Calculated properties

compound & case & functional & remark & lower bound on the transition state's imaginary frequency [cm-1] \\
\hline
amorphous SiO2 with 4.1 F per nm² & etch step (*O)SiF3 + ClF3(g) → *OClF2 + SiF4(g) (ClF3 breaking the last Si-O back bond; once the site has reacted with 1 HF), at the Si that starts bonded to F at 1.56, F at 1.57, F at 1.57 and O at 1.61 Å, whose 1.61 Å bond breaks, 1.45 nm² cell & r2SCAN+rVV10 & one patch of a glass that a learned potential made; one site of one small amorphous model; the surface is metastable, as it has a lower form; so low a frequency is only rough & 61 \\